Calculated properties

With rev-vdW-DF2, we obtain for Ru(acac)2(CO)2 adsorbed on Ru(0001) precovered with 5.7 CO per nm² (1.59 nm² cell, acac: acetylacetonate) a shortest Ru(adsorbate)–Ru(surface) bond length of 2.92 Å, a nearest surface Ru distance from adsorbate H of 1.93 Å, a nearest surface Ru distance from adsorbate O of 2.08 Å, a nearest surface Ru distance from adsorbate C of 1.94 Å, a length of the longest C-H bond within the adsorbed species of 1.16 Å and a largest C-C bond length inside the adsorbate of 1.50 Å.